With HSE06 on r2SCAN geometries, we obtain for amorphous SiBCN with 8% H and one added Y atom (mean over the most stable site of each cell) (remark: not checked against measurements; the glass is a bond-switching model; the guest binds to a flaw of the glass in some cells; a charge between them is left out, as it didn't stay on the guest) a (3+/+) CTL above the VBM of 0.71 eV.
With HSE06, we obtain for the vacancy-F pair (V_Ge–F_i) in germanium (most favourable atomic arrangement for each defect charge) a (+/0) CTL above the VBM of 0.11 eV, a dε(+1/0)/dP, referenced to the VBM of -11 meV/GPa and a linear pressure coefficient of E_CBM − ε(+1/0) of 63 meV/GPa.
Calculations on a substitutional lead impurity at the cerium site in ceria (CeO$_{2}$) with HSE06 (remark: spin-orbit coupling matters here, and is left out; r2SCAN misplaces the host's 4f levels; not converged with the cell's size; the host's gap may be too narrow) yield a (4+/3+) CTL above the VBM of 0.53 eV and a (4+/3+) CTL below the CBM of 3.10 eV.
With r²SCAN, we obtain for a Zn dopant on a Ti site (Zn_Ti) in anatase titania (space group I4_1/amd, #141) (net magnetization 2 μB (q = +2), 1 μB (q = +1)) (remark: the same atoms are lower as another defect; one charge would lose its carrier to a band; the host itself traps this carrier about as well; this method missed its lab check) a (2+/+) CTL above the VBM of -0.03 eV and a (2+/+) CTL below the CBM of 2.56 eV.
With HSE06, we obtain for the Be-Be pair (Be_C–Be_C) in diamond (carbon) (most favourable atomic arrangement for each defect charge) a (0/-) CTL above the VBM of 1.23 eV, a dε(0/-1)/dP, referenced to the VBM of 6 meV/GPa and a linear pressure coefficient of E_CBM − ε(0/-1) of 0 meV/GPa.
Calculations on a Sb dopant on a Zr site (Sb_Zr) in baddeleyite (zirconium oxide) (net magnetization 0 μB (q = +1), 1 μB (q = 0)) with DD-r2SCAN (remark: one charge is never the lowest (negative U)) yield a (+/0) CTL above the VBM of 4.03 eV and a (+/0) CTL below the CBM of 1.98 eV.
Calculations on Mo on In's site in InAlP2 (space group P-4m2) with HSE06 (remark: less sure for a partly filled d or f shell) yield a (+/0) CTL above the VBM of 1.08 eV, a (+/0) CTL below the CBM of 1.19 eV, a (0/-) CTL above the VBM of 1.90 eV and a (0/-) CTL below the CBM of 0.36 eV.
Calculations on a Sc dopant on a Ge site (Sc_Ge) in orthorhombic germanium monoselenide with HSE06 (remark: less sure for a partly filled d or f shell; a charge may not be stable; this method missed its lab check) yield a (+/0) CTL above the VBM of 1.23 eV, a (+/0) CTL below the CBM of 0.13 eV, a (0/-) CTL above the VBM of 1.30 eV and a (0/-) CTL below the CBM of 0.06 eV.